Task: estimate the r2SCAN result for the (113) face of GeAsTe2 (P4/mmm, tetragonal).
Answer: r²SCAN adsorption energy E_ads of molecularly adsorbed H2O -0.35 eV